Simulation summary

We ran r²SCAN on orthorhombic CoIn2Ir3Ni [Aem2] and found that its formation energy per atom is 0.0 eV/atom. When tetragonal Ga2O5Zn2 [I4/mmm] is calculated with r²SCAN, the formation energy per atom is -1.7 eV/atom. When orthorhombic B12Co2Ti5 [Immm] is calculated with r²SCAN, the formation energy per atom is -0.9 eV/atom. When Ti3OsIr [I4mm] (no spin) is calculated with r²SCAN, the formation energy per atom is -0.8 eV/atom. When cubic F6ScV [Fm-3m] is calculated with r²SCAN+U, the formation energy per atom is -3.7 eV/atom. When ZrSnW2N6 [R3] is calculated with r²SCAN+rVV10, the formation energy per atom is -0.6 eV/atom. We ran r²SCAN on triclinic GeN2Zn2 [P1] and found that its formation energy per atom is -0.2 eV/atom. When monoclinic CuF8Ta [C2/m] is calculated with r²SCAN+rVV10, the formation energy per atom is -2.6 eV/atom. When trigonal Co3Cu2O5 [P-3m1] is calculated with r²SCAN+U, the formation energy per atom is -1.0 eV/atom. We ran r²SCAN+U on MgZnGa2O5 [C2/m] (no spin) and found that its formation energy per atom is -2.2 eV/atom. When hexagonal AlN4Sc3 [P63mc] is calculated with r²SCAN, the formation energy per atom is -1.9 eV/atom. When tetragonal Co4GeNb5 [P4/mmm] is calculated with r²SCAN, the formation energy per atom is -0.1 eV/atom. When ilmenite-type calcium metaplumbate [R-3] is calculated with r²SCAN+rVV10, the formation energy per atom is -2.0 eV/atom. When rhombohedral FeLa2LiO6 [R-3] is calculated with r²SCAN+U, the formation energy per atom is -2.8 eV/atom. We ran r²SCAN+rVV10 on Al2BiSb [Pna21] and found that its formation energy per atom is -0.1 eV/atom. We ran r²SCAN+U on monoclinic Fe2O3Rb2 [Cm] and found that its formation energy per atom is -1.5 eV/atom. When monoclinic CMo2Nb3 [P21/m] is calculated with r²SCAN, the formation energy per atom is -0.3 eV/atom. We ran r²SCAN on orthorhombic AlN5Sc4 [Pmn21] and found that its formation energy per atom is -2.0 eV/atom. We ran r²SCAN on monoclinic CsCuFe2SSe3 [Pc] and found that its formation energy per atom is -0.7 eV/atom. When hexagonal O5TiZn4 [P63/mmc] is calculated with r²SCAN+U, the formation energy per atom is -1.8 eV/atom. When orthorhombic FeGeS2 [C222] is calculated with r²SCAN+rVV10, the formation energy per atom is -0.4 eV/atom. We ran r²SCAN+U on rutile titania [P42/mnm] and found that its formation energy per atom is -3.3 eV/atom. Measurements on it find a formation enthalpy of -225 kcal/mol (rutile, 298 K). We ran r²SCAN+rVV10 on Ru3Se5F2 [Pca21] and found that its formation energy per atom is -0.8 eV/atom. When monoclinic CrGa4Ge [C2] is calculated with r²SCAN, the formation energy per atom is 0.0 eV/atom. When Lu2SnO4 [C2/c] is calculated with r²SCAN+rVV10, the formation energy per atom is -3.1 eV/atom. We ran r²SCAN on trigonal AgBi2RbSn [P-3m1] and found that its formation energy per atom is -0.2 eV/atom. When monoclinic Ge3N6Sc2 [P21/m] (no spin) is calculated with r²SCAN, the formation energy per atom is -0.8 eV/atom. We ran r²SCAN+rVV10 on (AsF3)(BF3) [R3] and found that its formation energy per atom is -2.6 eV/atom. We ran HSE on rhombohedral Al3C3Lu [R-3] and found that its formation energy per atom is -0.3 eV/atom. When tetragonal AlBe8Mn16Si23 [P4mm] is calculated with r²SCAN, the formation energy per atom is -0.3 eV/atom. We ran r²SCAN+rVV10 on Ag2Be2SnS5 [C2] and found that its formation energy per atom is -0.6 eV/atom. When hexagonal Al2FeNO6Sc2 [P63mc] is calculated with r²SCAN+U, the formation energy per atom is -3.0 eV/atom.